First-principles data

| Formula | System | Method | Remark | Result |
|---|---|---|---|---|
| calcium-doped ZrO2 in the polar Pca2_1 phase, Ca on 3.12% of cation sites with compensating V_O on 1.56% of O sites | epitaxially strained to the (111) plane of the polar phase at +3% biaxial strain, in its own lowest-energy orientation, single Zr31CaO63 SQS | r²SCAN+rVV10 | - | effective coordination number of calcium 5.9; mean bond distance of Ca to its bonded neighbours 2.325 angstrom; effective coordination number of zirconium 6.4; mean bond distance of Zr to its bonded neighbours 2.149 angstrom; effective coordination number of oxygen 3.3; mean bond distance of O to its bonded neighbours 2.153 angstrom |
| tetragonal (P42/nmc) HfO2:Ca with Ca at a cation-site fraction of 3.12% and compensating V_O at an O-site fraction of 1.56% | σ = 0, single SQS configuration, Hf31CaO63 | r²SCAN+rVV10 | - | effective coordination number of calcium 6.6; mean bond distance of Ca to its bonded neighbours 2.325 angstrom; effective coordination number of hafnium 6.6; mean bond distance of Hf to its bonded neighbours 2.134 angstrom; effective coordination number of oxygen 3.3; mean bond distance of O to its bonded neighbours 2.137 angstrom |
| tetragonal (P42/nmc) HfO2:Ca with Ca at a cation-site fraction of 9.38% and compensating V_O at an O-site fraction of 4.69% | σ = 0, single SQS configuration, Hf29Ca3O61 | r²SCAN+rVV10 | the tetragonal cell is distorted, and is tetragonal only on average; nearer to cubic than to tetragonal | effective coordination number of calcium 6.6; mean bond distance of Ca to its bonded neighbours 2.364 angstrom; effective coordination number of hafnium 6.7; mean bond distance of Hf to its bonded neighbours 2.133 angstrom; effective coordination number of oxygen 3.5; mean bond distance of O to its bonded neighbours 2.143 angstrom |
| a (111) superlattice of rock-salt MgO and CaO | 1 and 1 cation planes in turn, stress-free, space group R-3m | r²SCAN+rVV10 | not checked against measurements | Ca effective coordination number 6; largest calcium shift from the ideal position 0.00 angstrom; largest oxygen shift from the ideal position 0.13 angstrom |
| P21/c HfO2 with 6.25% of the cations replaced by Ca, charge-balanced by O vacancies at 3.12% site concentration | σ = 0, single SQS configuration, Hf30Ca2O62 | r²SCAN+rVV10 | - | effective coordination number of calcium 5.8; mean bond distance of Ca to its bonded neighbours 2.261 angstrom; effective coordination number of hafnium 6.6; mean bond distance of Hf to its bonded neighbours 2.121 angstrom; effective coordination number of oxygen 3.4; mean bond distance of O to its bonded neighbours 2.127 angstrom |
| tetragonal (P42/nmc) Hf0.5Zr0.5O2 with Ca on 6.25% of the cation sites and compensating vacancies on 3.12% of the O sites | clamped to the polar phase's (001) plane at -2% biaxial strain, in its own lowest orientation, one quasi-random Hf15Zr15Ca2O62 cell | r²SCAN+rVV10 | the tetragonal cell is distorted, and is tetragonal only on average | effective coordination number of calcium 6.7; mean bond distance of Ca to its bonded neighbours 2.349 angstrom; effective coordination number of hafnium 6.6; mean bond distance of Hf to its bonded neighbours 2.119 angstrom; effective coordination number of zirconium 6.8; mean bond distance of Zr to its bonded neighbours 2.148 angstrom |